First-principles data

r²SCAN run on an O vacancy near the interface of GeO2 on Ge(001), 2.7 Å into the amorphous GeO2 from interface 1, at a site bonded to 2 Ge, Fermi level at the VBM of Ge, against O2 molecules (remark: one site in one model; includes a wider rearrangement of the stack; the carrier is trapped on other atoms nearby; its rebonding leaves an atom further out short of a bond; a charge may be bound only by the small cell; not checked against measurements) finished: E_f (q = -1) = 4.21 eV
DD-PBE0 on HSE06 geometries run on baddeleyite (zirconium oxide), Sr substituting for Zr paired with Ge substituting for Zr, charge -1, spin 1/2, about C1 symmetry, nucleus: Zr with 7 O at 2.07 to 2.21 Å, 2.16 Å from the atom with the most spin (remark: this charge is never the stable one; the sign means little, as η is near 1) finished: ⁹¹Zr quadrupole coupling constant CQ = -23.8 MHz
r²SCAN run on amorphous indium zinc oxide with an atomic In:Zn ratio of 2:1, In atom (bonded to 5 O; to 6 O without the defect; 2.36 Å from the defect) at an O vacancy (charge 0; the missing O was bonded to 3 In; nearest metals In at 1.6 Å, In at 2.0 Å, In at 2.4 Å, Zn at 3.1 Å and In at 3.5 Å) (remark: such values missed their lab check, which had only other elements; a learned potential made the glass) finished: ¹¹⁵In nuclear quadrupole coupling constant (C_Q) = -230 MHz, η (EFG) = 0.85
r2SCAN+rVV10 run on α-AlF3(01-12) at its sixfold-coordinated site, reaction Al(CF3COO)* + F* + CF3COOH(g) → Al(CF3COO)2* + HF(g) at a top Al atom (originally bonded to 6 F), 1.92 nm² cell (remark: not checked against measurements; a state may be metastable) finished: ΔE_uptake of the ligand = -0.09 eV
optB86b-vdW on r2SCAN geometries run on hafnium metal in P63/mmc, #194, vacancy-mediated migration of Mo, on Hf's site, paired with a vacancy of Hf (remark: the same calculation in r2SCAN missed its lab check on differences between solutes) finished: Q with thermal equilibrium vacancies = 2.81 eV, Q at fixed vacancy concentration = 0.49 eV
PBEsol on rescaled r2SCAN geometries run on diplatinum silicide in I4/mmm, #139, substrate-free layer, 1.89 nm thick, parallel to the (001) plane, 13 atomic layers, both faces Si-terminated (remark: this method missed its lab check on elements' work functions) finished: work function = 4.86 eV
B3LYP-D4/C-PCM run on first intermediate in the wet etching of silicon nitride by HF2⁻(aq), modeled as Si-N bond breaking in the Si(OH)3-NH2 cluster, 1 further explicit water, etchant at 1 mol/L, associative path; at this point: adduct finished: interatomic distance r(Si-N) for the bond to the departing group = 1.741 angstrom, d(Si–F) of the new bond = 1.741 angstrom, angle between the newly bound group and the leaving group at the reaction center = 91 deg
HSE06 on r2SCAN geometries run on pristine (10-10) facet of GaN, recoil ejection of Ga from the surface, kick along the outward normal to the Ga atom, which has 4 Ga-N bonds to the surface and lies 0.82 Å below the highest atom, 0.99 nm² cell at 0 K (remark: not checked against measurements) finished: ΔE for removal of neutral Ga to infinity (all atoms frozen) = 10.87 eV
r²SCAN run on amorphous InGaZnO4, In atom (bonded to 6 O; 3.74 Å from the defect) at an O vacancy holding one H (charge -1; as H on metal; the missing O was bonded to 3 In and 1 Zn; nearest metals In at 2.1 Å, In at 2.1 Å, In at 2.4 Å, Zn at 2.4 Å and Zn at 3.0 Å) (remark: not checked against measurements; a learned potential made the glass; it may ionize in a larger cell; metals trap two of the electrons, and in HSE06 such forms are almost never as stable as charge +1; without the cell's charged background, about 0.2 eV higher per unit of positive charge; with the core hole its sign may differ) finished: initial-state In 1s core-level shift (CLS) from the mean In binding energy in the defect-free film = 0.28 eV, initial-state ΔBE(In 1s) vs. the same atom without the defect = -0.03 eV
rev-vdW-DF2//r2SCAN+rVV10 run on Ge(111):H (1 H per top Ge), etch step (*Ge)3Ge• + BCl3(g) → (*Ge)3GeCl + BCl2(g) (the dangling bond taking Cl from BCl3), 1.25 nm² cell (remark: r2SCAN+rVV10 missed its lab check on barriers; a lower path may exist; a state is metallic, and so sensitive to the k-mesh; no saddle was found; semilocal DFT tends to lower or remove radicals' barriers) finished: activation energy from the adsorbed state = 2.15 eV, overall energy barrier (largest increase from any state to a subsequent one, including desorption) = 2.15 eV
optB88-vdW//rev-vdW-DF2 run on reaction Ru(dmpd)2* → Ru(CH3C(CH2)CHC(CH2)CH2)(dmpd)* + H* on Ru(10-15) precovered with 1.2 dmpd per nm², 1.69 nm² cell, dmpd: 2,4-dimethylpentadienyl (remark: the same calculation in rev-vdW-DF2 missed its lab check on clean surfaces' barriers) finished: transition-state level on the energy profile, with the gas-phase reactant as zero = -2.76 eV
harmonic transition-state theory on optB88-vdW//rev-vdW-DF2 run on *RhCl(CO) → *Rh(CO) + *Cl over Rh(100) (remark: the same calculation in rev-vdW-DF2 missed its lab check on barriers) finished: log10 k_fwd (s⁻¹) at 200 °C = 10.0, log10 k_fwd (s⁻¹) at 300 °C = 10.4, log10 k_fwd (s⁻¹) at 400 °C = 10.6, base-10 logarithm of the per-site reverse rate constant in s⁻¹ at 300 °C and unit coverages = 11.1
HSE run on In on Al's site near the interface of amorphous Al2O3 on amorphous In3GaZn2O8, 4.5 Å into the amorphous Al2O3 from interface 2, at a site bonded to 5 O (remark: one site in one model) finished: net spin polarization N↑ − N↓ in charge state 0 = 0.00 Bohr magnetons, nearest-neighbour distance of the In atom (In–O), q = 0 = 2.015 angstrom, intrinsic atomic orbital charge, In atom, q = 0 = 1.33 e
GGA-PBEsol run on perovskite BaZrO3 with 1 Ta for Zr and 1 N for O in 8 formula units, lowest arrangement found, stress-free, space group P4, pseudocubic axes a ≤ b ≤ c, single domain at 0 K and fixed strain (remark: the same calculation in r2SCAN+rVV10 missed its lab check) finished: average static permittivity ⟨εs⟩ = 61.4, a-axis static dielectric constant = 65.0, zero-frequency dielectric constant for E ∥ b = 65.0, static permittivity parallel to the c axis = 54.2
PBEsol on r2SCAN geometries run on wolfram in Pm-3n, #223, Pd solute (remark: the same calculation in r2SCAN missed its lab check on differences between solutes) finished: equilibrium activation enthalpy of vacancy-assisted diffusion, with its most stable site as the zero of energy = 6.68 eV
r²SCAN run on carborundum in F-43m, #216, W_Si substitutional defect in the Si core of a pure-edge Lomer dislocation, Burgers vector 1/2⟨110⟩, line along ⟨110⟩, glide plane (001), core structure: 5/7 ring, one defect per 12.3 Å of line (remark: the crystal between the cell's cores is strongly sheared) finished: d_min(W–X) in bulk, X = any neighboring atom, charge state +1 = 1.99 angstrom, net charge on the tungsten atom from Löwdin population analysis, for the bulk defect with total charge +1 = 1.16 e, local magnetic moment of W in the bulk host, charge state +1 (Hirshfeld partitioning) = 0.67 Bohr magnetons